Calculated properties

TiZr2O3 (No. 189) was studied in r²SCAN+U, where its G-modulus equals 123 GPa and its Young's modulus equals 303 GPa.

CaCdC2N4 (No. 166) (temperature: 300) was studied in PET-OMAD, anharmonic (SCPH), static frequency at 300 K, on a structure that the potential relaxed and DFT didn't, where its static frequency of the lowest-lying zone-centre optic mode at 300 K by SCPH with a machine-learning interatomic potential equals 41 cm-1.

gamma-sulphur (No. 13) was studied in HSE06+D3, where its formation energy from the elements equals 0.00 eV per atom. As measured, S (β (monoclinic), P21/c) has a formation enthalpy of 0.3 kJ/mol.

MnRuSn (F-43m) was studied in DFT-r2SCAN, where its ρ equals 8.02 g cm⁻³, its formation energy with respect to competing phases equals 161 meV per atom, its energy of cohesion equals 4.28 eV per atom and its total DOS at the Fermi energy equals 0.37 per eV per atom.

In3CsSb2Te2 (No. 119) was studied in G0W0 with spin-orbit coupling, where its calculated bandgap equals 0.84 eV.

AlMgSiP3 (No. 8) was studied in DFT-r2SCAN, where its net magnetic moment μ equals 0.00 Bohr magnetons per atom.

Within r²SCAN+U, Cu2ZnO4 (I41/amd) is found to have an a-axis lattice thermal conductivity κ_lat at 300 K (r2SCAN+U, phonon BTE) of 32.90 W m⁻¹ K⁻¹, a b-axis κL at 300 K from the phonon BTE with r2SCAN+U of 32.90 W m⁻¹ K⁻¹, a lattice thermal conductivity along the c axis at 300 K (BTE, r2SCAN+U) of 7.15 W m⁻¹ K⁻¹, a largest principal value of the r2SCAN+U BTE lattice thermal conductivity tensor at 300 K of 32.90 W m⁻¹ K⁻¹, a mean free path at which the normalized cumulative κph reaches 0.5 at 300 K in r²SCAN+U BTE calculations of 50.3 nm and an orientation-averaged κph at 300 K with all elements monoisotopic (Boltzmann transport, r2SCAN with a Hubbard U correction) of 25.35 W m⁻¹ K⁻¹.

The (101) surface of WMoSi4 (P4/mmm) was studied in DFT-r2SCAN, where its work function Φ equals 5.10 eV.

Within DFT-r2SCAN, Tc2CrTi (No. 225) is found to have a net magnetic moment μ of 0.00 Bohr magnetons per atom.

NbTaBaO6 (No. 10) was studied in r²SCANh, where its net magnetic moment μ equals 0.00 Bohr magnetons per atom.

TaAgCs2Te4 (No. 70) was studied in DFT-r2SCAN, where its volume equals 42.4 A^3/atom.

Within DFT-r2SCAN, Co2NiCaO6 (No. 62) is found to have a volume of 9.6 A^3/atom.

Within r²SCAN+rVV10, GaBeAsTe (No. 31) (remark: without LO-TO splitting) is found to have a highest-frequency Γ mode without LO–TO splitting of 536 cm-1.

Within r²SCAN+rVV10, a (0001)-oriented surface of ordered WSe1.5S0.5 (No. 160) is found to have a surface energy σ of 0.20 J/m².

Within r²SCAN+rVV10, Ga4GeN5 (No. 82) is found to have a formation energy from the elements of -0.43 eV per atom.

Within DFT-r2SCAN, Cd3Ag6As4Se9S3 (No. 146) is found to have a ρ of 5.33 g cm⁻³, a formation energy with respect to competing phases of 30 meV per atom and an energy of cohesion of 2.82 eV per atom.